r²SCAN+rVV10 gives Zr₅Se₆Te₄ [P3̄m1, #164] (ε_biax = +0.5% in the (0001) plane) a lattice constant a of 3.878 Å, a lattice constant c of 32.12 Å, a density of 5.718 g/cm³, a mean distance to the nearest neighbour of 2.765 Å, a shortest distance from Se to its first shell of neighbours of 2.681 Å and a longest distance from Se to its first shell of neighbours of 2.713 Å.

HSE06 gives Ca₅Te₄Se [C2/m, #12] a calculated band gap of 2.4 eV.

PET-OMat-S (machine-learned potential) gives Y₃ZrAs₄ [Cmmm, #65] a volume of 23 Å³/atom.

HSE06 predicts that HfPdFeGa [I4̄m2, #119] has a net magnetic moment of 0.0 μB/atom.

LDA gives Sc₂CrAuC [Cmmm, #65] (uud spin arrangement) (remark: doubtful) a net magnetic moment of 0.1 μB/atom.

HSEsol predicts that Tl₂ZnF₄ [I4/mmm, #139] ((001) in-plane biaxial strain of +2%, no out-of-plane cell relaxation) has a calculated band gap of 4.9 eV.

HSE06 gives Li₃NbS₂Se₂ [Cc, #9] (remark: doubtful: a label or description may not fit the structure that was computed) a calculated band gap of 3.4 eV.

PBEsol+D3(BJ) predicts that CaS₂C₂O₆Cl₆ [R3̄, #148] (remark: doubtful: it includes the strain energy of another functional's geometry) has a formation energy of -1.2 eV/atom.

PET-OMat-S (machine-learned potential) gives NiAg2CuAl4 [P3m1] an elastic constant C44 of 31.89 GPa, a Poisson's ratio (Hill average) of 0.337, a longitudinal speed of sound in a polycrystal of 5.157 km/s, a transverse speed of sound in a polycrystal of 2.555 km/s and an elastic Debye temperature of 343.9 K.

r²SCAN+rVV10 gives Sn₂Hg₂SeTe₃ [P3m1, #156] (remark: doubtful: so small a gap may close between the k-points) a calculated band gap of 0.0 eV.

HISS predicts that SrPd₂Pb₂ [P4/nmm, #129] (keeping the SrPd₂Sn₂ lattice) has a calculated band gap of 0.0 eV.

r²SCAN predicts that Al₂SnO₅ [Pnnm, #58] has a mean electron effective mass of 0.39 m_e.

HSE06 predicts that Au₆Cu₂Zn [Fmmm, #69] (remark: doubtful: it relaxed to a cell whose proportions differ from the given one's by over 8%) has a volume of 16 Å³/atom.

As measured, YScO3 (phase not stated) has a band gap of 5.8 eV (film, co-sputtered on Ge). LAK gives YScO3 [Pnma] a calculated band gap of 5.3 eV.

PBEsol gives Co₃Cu₇ [C2/m, #12] a formation energy of 0.2 eV/atom.

HSE06 gives Pb4Ga4GeS12 [P-421c] (+3.6% biaxial strain in the (001) plane) a lowest optical phonon at the zone centre (negative if imaginary) of 23.26 cm⁻¹.

r²SCAN predicts that MnPt6Ni [P4/mmm] (remark: doubtful) has a formation energy of -0.3 eV/atom.

WC gives Sr₂SnGeP₄ [I4̄, #82] a mean electron effective mass of 0.51 m_e.

rVV10 gives C₂₀H₁₀I₈O₄ [P1̄, #2] a volume of 16 Å³/atom.

r²SCAN gives Hf₂TiRu [P4/mmm, #123] a bulk modulus of 144 GPa.

HSE06 predicts that Ag2HgGeS2Se2 [Fmm2] has a volume of 25 Å³/atom.

r²SCAN predicts that Ba₂Sc₂O₅ [Pbam, #55] (at p = 4 GPa) has a median energy of the optical transitions of 8.775 eV.

HSE06 predicts that KMnBiCl₆ [P312, #149] (collinear AFM, moments changing sign from one (0001) plane to the next) has a net magnetic moment of 0.0 μB/atom.

PBEsol gives Rb₂K₂ZnP₂ [R3̄m, #166] (+3.6% uniaxial strain parallel to [11̄00]) a calculated smallest direct gap of 0.969 eV.

r²SCAN gives SrLa2SnO6 [R3] a volume of 16 Å³/atom.

HSE06 gives SrCaCu₂As₂ [P3̄m1, #164] (+1.5% uniaxial strain parallel to [0001]) a calculated smallest direct gap of 0.881 eV.

r²SCAN predicts that Al₂STe₂ [Imm2, #44] has a transverse speed of sound in a polycrystal of 2.152 km/s and an elastic Debye temperature of 229.0 K.

r²SCAN gives LiS [I4/mmm, #139] a mean electron effective mass of 0.58 m_e.

HSE06 gives Sc₄RhCu₃ [P4/mmm, #123] a calculated band gap of 0.0 eV.

r²SCAN predicts that Ca₂Pt₂GaSn₃ [Cm, #8] has a volume of 22 Å³/atom.

PBEsol gives Ca₃Sc₂O₇ [I4/mmm, #139] a volume of 13 Å³/atom.

HSE06 gives RhBiSe [P2₁3, #198] ((111) in-plane biaxial strain of +3%, no out-of-plane cell relaxation) (remark: doubtful: two programs disagree under PBEsol) an energy relative to the unstrained cell of 28.16 meV/atom.